Simulation summary

wurtzite AlN (space group P63mc) / G0W0 from r2SCAN / theoretical G0W0 band gap 6.37 eV; vs measured: band gap 6.28 eV (wurtzite, 300 K)